Computed values

AuScCaSe3 (P21/m, No. 11), Ag_{Ca}, 1 in 4 by PET-OMat-S (machine-learned potential) -> energy of substitution 3.90 eV
YScSe2 (R-3m), Cl substituting for Se, 1 in 14 by GGA-PBEsol -> electronic density of states near the Fermi level (within about 0.4 eV) 0.559 states/eV per atom
PtSnTaS6, 2D sheet by r²SCAN -> electronic density of states near the Fermi level (within about 0.4 eV) 0.304 states/eV per atom
Hf2CaBaO6 (Imm2, No. 44), Cl_{O} (site 2 of 3), 1 in 18 by BEEF-vdW (remark: doubtful: it includes the strain energy of another functional's geometry) -> energy of substitution 4.99 eV
IrLiF6 (R-3, No. 148), Mg_{Li}, 1 in 4 by HSE -> total spin moment m_s of the cell 7 μB, largest atomic spin magnetic moment 1.393 μB
Zn4SrGe3 (P4/mmm, No. 123) by PET-MAD-S 1.6 (machine-learned potential) -> E_form -0.25 eV per atom
InZnNO (Pmc21, No. 26), (010) surface, 5.8 Å film by HSE (remark: doubtful: the cells may differ in a second way, such as a distortion that only some of them made, so their differences needn't come from the stated change) -> specific surface energy 0.50 J/m²
YSeF (P21/m, No. 11), P_{Se} (site 4 of 4), 1 in 16 by r²SCAN+rVV10 -> energy of substitution 3.12 eV
MoW4Nb (Amm2, No. 38) by GGA-PBEsol -> electronic density of states near the Fermi level (within about 0.2 eV) 0.430 states/eV per atom, shear modulus (VRH average) 135.9 GPa, VRH Young's modulus 352.9 GPa, polycrystalline Poisson's ratio ν (Hill average) 0.298, longitudinal wave speed c_L in a polycrystal 5.418 km s⁻¹, v_t (polycrystal) 2.904 km s⁻¹
In8TeS2Se5 (P3m1), P substituting for S (site 1 of 2), 1 in 6 by r²SCAN+D3(BJ) -> energy of substitution 1.95 eV
AlGaSc, film with its surfaces parallel to the (001) planes, about 8 Å thick (on the ordered crystal's own axes), with Cd for the outermost Ga by GGA-PBEsol -> work function Φ 3.69 eV
CuAgCs2Br6 (I4/mmm, No. 139), (100) surface, 3.7 Å film by GGA-PBEsol -> CBM depth below vacuum 5.70 eV